DFT results

An In atom (bonded to 5 O; 2.80 Å from the defect) at an O vacancy (charge +2; the missing O was bonded to 3 In and 1 Ga; nearest metals In at 2.0 Å, In at 2.2 Å, Ga at 2.8 Å, In at 2.8 Å and In at 3.5 Å) in amorphous InGaZnO4 quenched at 270 K/ps was studied in r2SCAN (remark: such values missed their lab check, which had only other elements; a learned potential made the glass; the structure isn't a minimum in HSE06; includes a lasting rearrangement of the glass), where its ¹¹⁵In quadrupole coupling C_Q (eQV_zz/h) equals 322 MHz and its electric field gradient asymmetry parameter equals 0.40.
CH3CH(CH2)CH3 overlayer on IrAl(110) with both Al and Ir exposed (1.02 nm² of surface per periodic cell) was studied in rev-vdW-DF2 (remark: not checked against measurements), where its adlayer formation energy per adsorbate at 1.0/nm², with gaseous CH4 and H2 as reference states equals 2.08 eV, its adlayer formation energy per adsorbate at 2.0/nm², with gaseous CH4 and H2 as reference states equals 2.00 eV, its adlayer formation energy per adsorbate at 2.9/nm², with gaseous CH4 and H2 as reference states equals 2.00 eV, its adlayer formation energy per adsorbate at 3.9/nm², with gaseous CH4 and H2 as reference states equals 1.97 eV, its adlayer formation energy per adsorbate at 4.9/nm², with gaseous CH4 and H2 as reference states equals 2.28 eV and its adlayer formation energy per adsorbate at 5.9/nm², with gaseous CH4 and H2 as reference states equals 2.77 eV.
Within RPBE ΔSCF on r2SCAN+rVV10 geometries, a surface Mo atom (bonded to 10 Mo, and to Ta and Cl of the adsorbate; level with the adsorbate-free surface's top heavy atom; one of 2 alike) beside the adsorbed product of the step TaCl5 → TaCl4* + Cl* on clean Mo(110) surface (at a coverage of 0.89/nm²) (remark: its lab check passed, but had no case like this; the product may have lower forms) is found to have a Mo 3d5/2 core-level binding energy (CLBE, Fermi-level reference, aligned to one measured peak) of 227.57 eV and a Mo 3d5/2 binding energy shift relative to the substrate peak of -0.33 eV.
oxygen replacing one silicon atom in the topmost atomic plane of the cobalt/silicon-terminated (110) surface of CoSi2 (relaxed O position: off-site) was studied in r2SCAN+rVV10 on rescaled rev-vdW-DF2 geometries (remark: the same calculation in rev-vdW-DF2 missed its lab check on pure metals; metastable, as the impurity lies lower away from the site), where its O-for-Si substitutional energy with μ(O) = E(H2O, gas) − E(H2, gas) and μ(Si) = E(solid Si) per atom equals 1.37 eV and its ΔE_seg (this site minus the equivalent site at 3.8 Å depth) equals -1.75 eV.